Simulation summary

RbLiNpBr6 (P-31c) | r2SCAN+rVV10 shifted to the HSE06 gap | refractive index at 589 nm (across c) 1.81 | refractive index at 589 nm (along c) 1.79
Ca2CuO2I (R-3m) | r2SCAN shifted to the HSE06 gap + spin-orbit coupling | refractive index at 589 nm (across c) 2.11 | refractive index at 589 nm (along c) 2.04
ThOS (P4/nmm) | r2SCAN shifted to the HSE06 gap | refractive index at 589 nm (across c) 2.68 | refractive index at 589 nm (along c) 2.57
ZrHTeBr (R3m, no. 160) | r2SCAN+rVV10 shifted to the HSE06 gap | refractive index at 589 nm (across c) 3.66 | refractive index at 589 nm (along c) 3.00
Cs2LiHSe (Amm2) | r2SCAN+rVV10 shifted to the HSE06 gap | refractive index at 589 nm (along a) 1.92 | refractive index at 589 nm (along b) 1.96 | refractive index at 589 nm (along c) 1.94
BaAgCs2Cl5 (Cmc21, no. 36) | r2SCAN+rVV10 shifted to the HSE06 gap | refractive index at 589 nm (along a) 1.73 | refractive index at 589 nm (along b) 1.70 | refractive index at 589 nm (along c) 1.70
HoLa2Tl3S6 (C2/m, no. 12) | r2SCAN+rVV10 shifted to the HSE06 gap | refractive index at 589 nm (along b) 2.71 | refractive index at 589 nm (along a) 2.71 | refractive index at 589 nm (perpendicular to the ab plane) 2.75
Al2GaInBr8 (P-3m1, no. 164) | r2SCAN+rVV10 shifted to the HSE06 gap | refractive index at 589 nm (across c) 1.86 | refractive index at 589 nm (along c) 1.94